Formula	Space group	Functional	Remark	Result
YCo2RuC	P4/mmm, no. 123	r2SCAN	-	elastic constant (C11) 276 GPa; elastic constant (C12) 134 GPa; elastic constant (C13) 86.8 GPa; elastic constant (C33) 382 GPa; elastic constant (C44) 83.8 GPa; elastic constant (C66) 81.9 GPa
HgZn2S3	Fdd2, no. 43	r2SCAN	-	elastic constant (C44) 38.2 GPa; elastic constant (C55) 38.4 GPa; elastic constant (C66) 16.3 GPa
AgAlP2O7	P21/c, no. 14	r2SCAN	-	elastic constant (C46) -2.9 GPa
Ti3NbO8	C2/m, no. 12	r²SCAN+U	-	elastic constant (C44) 110 GPa; elastic constant (C55) 222 GPa; elastic constant (C66) 110 GPa; elastic constant (C15) -3.2 GPa; elastic constant (C25) -27.5 GPa; elastic constant (C35) -1.1 GPa
CuP2O6	C2/c	r2SCAN	-	elastic constant (C46) -13.7 GPa
CuZr5S10	P1, no. 1	r2SCAN	-	elastic constant (C11) 137 GPa; elastic constant (C12) 16.9 GPa; elastic constant (C13) 26.5 GPa; elastic constant (C22) 51.4 GPa; elastic constant (C23) 35.6 GPa; elastic constant (C33) 93.5 GPa
Cs2PaSeI5	I4mm	r²SCAN+rVV10	-	elastic constant (C11) 25.5 GPa; elastic constant (C12) 7.5 GPa; elastic constant (C13) 9.9 GPa; elastic constant (C33) 18.8 GPa; elastic constant (C44) 8.6 GPa; elastic constant (C66) 4.0 GPa
V9S8	P1, no. 1	r2SCAN	-	elastic constant (C44) 27.6 GPa; elastic constant (C55) 62.3 GPa; elastic constant (C66) 44.3 GPa; elastic constant (C14) 1.2 GPa; elastic constant (C15) -2.8 GPa; elastic constant (C16) -1.3 GPa
YScPt2	P21/m	r2SCAN	-	elastic constant (C44) 55.7 GPa; elastic constant (C55) 37.5 GPa; elastic constant (C66) 48.6 GPa; elastic constant (C15) 5.5 GPa; elastic constant (C25) 1.2 GPa; elastic constant (C35) 22.0 GPa
CaAu2InAl	P4/nmm, no. 129	r2SCAN	-	elastic constant (C11) 111 GPa; elastic constant (C12) 50.9 GPa; elastic constant (C13) 71.0 GPa; elastic constant (C33) 122 GPa; elastic constant (C66) 21.4 GPa
Ca4LaAu5	P4/mmm	r2SCAN	-	elastic constant (C11) 80.8 GPa; elastic constant (C12) 45.6 GPa; elastic constant (C13) 43.0 GPa; elastic constant (C33) 86.5 GPa; elastic constant (C44) 23.3 GPa; elastic constant (C66) 23.9 GPa
post-aragonite SrCO3	Pmmn	r2SCAN	elastically unstable	elastic constant (C11) 83.3 GPa; elastic constant (C12) 50.2 GPa; elastic constant (C13) 26.4 GPa; elastic constant (C22) 196 GPa; elastic constant (C23) 44.1 GPa; elastic constant (C33) 227 GPa
AgCd2GaSe4	Cm, no. 8	r²SCAN+rVV10	-	elastic constant (C44) 14.3 GPa; elastic constant (C55) 15.7 GPa; elastic constant (C66) 12.1 GPa; elastic constant (C15) 9.2 GPa; elastic constant (C25) -1.3 GPa; elastic constant (C35) -0.1 GPa
TaZn3	Pm-3m, no. 221	r2SCAN	-	elastic constant (C11) 227 GPa; elastic constant (C12) 106 GPa; elastic constant (C44) 103 GPa
Cu2Cr3HfS8	Pmna, no. 53	r2SCAN	-	elastic constant (C11) 151 GPa; elastic constant (C12) 61.8 GPa; elastic constant (C13) 70.0 GPa; elastic constant (C22) 147 GPa; elastic constant (C23) 67.3 GPa; elastic constant (C33) 140 GPa
SrLa2S2F4	I4/mmm, no. 139	r2SCAN	-	elastic constant (C11) 158 GPa; elastic constant (C12) 55.8 GPa; elastic constant (C13) 64.8 GPa; elastic constant (C33) 138 GPa; elastic constant (C44) 48.7 GPa; elastic constant (C66) 50.4 GPa
ZnGeF4	P-1, no. 2	r²SCAN+rVV10	-	elastic constant (C45) -4.7 GPa; elastic constant (C46) -0.8 GPa; elastic constant (C56) -0.8 GPa
Pt2CrS6	C2/m	r²SCAN+rVV10	-	elastic constant (C46) 4.7 GPa
Rh3ZnAl2	P4/mmm, no. 123	r2SCAN	-	elastic constant (C11) 349 GPa; elastic constant (C12) 141 GPa; elastic constant (C13) 142 GPa; elastic constant (C33) 334 GPa; elastic constant (C44) 120 GPa; elastic constant (C66) 119 GPa
CsW3Cl9	P-3, no. 147	r²SCAN+U+rVV10	-	elastic constant (C11) 32.9 GPa; elastic constant (C12) 9.5 GPa; elastic constant (C13) 8.3 GPa; elastic constant (C33) 37.4 GPa; elastic constant (C44) 10.6 GPa; elastic constant (C14) 0.6 GPa
CrTiTaO6	P42nm, no. 102	r²SCAN+U	-	elastic constant (C11) 300 GPa; elastic constant (C12) 206 GPa; elastic constant (C13) 161 GPa; elastic constant (C33) 482 GPa; elastic constant (C44) 120 GPa; elastic constant (C66) 220 GPa
Ba4Y2Cu6NiO15	Cm	r²SCAN+U	-	elastic constant (C11) 256 GPa; elastic constant (C12) 115 GPa; elastic constant (C13) 73.9 GPa; elastic constant (C22) 220 GPa; elastic constant (C23) 59.6 GPa; elastic constant (C33) 177 GPa
Ti5C4N	Immm, no. 71	r2SCAN	-	elastic constant (C44) 212 GPa; elastic constant (C55) 204 GPa; elastic constant (C66) 210 GPa
Ta2VMo3	P4/mmm	r2SCAN	-	elastic constant (C11) 387 GPa; elastic constant (C12) 161 GPa; elastic constant (C13) 162 GPa; elastic constant (C33) 395 GPa; elastic constant (C44) 44.2 GPa; elastic constant (C66) 50.9 GPa